Formula; System; Method; Remark; Harmonic vibrational wavenumber ν̃ [cm⁻¹]
hydroxylated monoclinic HfO2(001), with 7.6 bridging OH per nm²; "band of the O-H stretch of hydrogen-bonded OH bonded to two Hf (the higher in wavenumber of 2 such; one mode per cell) at the reacting site after the step O-H* + MoO2Cl2 → O-MoO2Cl* + HCl, 1.1 nm² cell"; PBEsol; "such values missed their lab check in r2SCAN+rVV10; the product may have lower forms"; 3011